First-principles data

TASK on r²SCAN geometries run on GaP (F-43m) with 6.25% of the P atoms replaced by C (1.5×10²¹ cm⁻³), neutral dopants on a regular lattice, r2SCAN cell of the dopant-free crystal, SOC off (remark: the same calculation in HSE06 missed its lab check) finished: Drude effective mass for an equal density of holes in the rigid bands of the undoped host = 0.461 m₀, unscreened plasma energy of the undoped host in the rigid-band approximation at the same hole concentration = 2.15 eV
LAK on r²SCAN geometries run on cubic BN (F-43m) containing 1.3×10²¹ cm⁻³ substitutional Sn on B sites (1.56% site fraction), neutral dopants on a regular lattice, r2SCAN cell of the dopant-free crystal, SOC off (remark: the same calculation in HSE06 missed its lab check) finished: rigid-band conductivity effective mass of the pure host at the same free-electron density = 0.426 m₀, unscreened plasma energy of the undoped host in the rigid-band approximation at the same electron concentration = 2.07 eV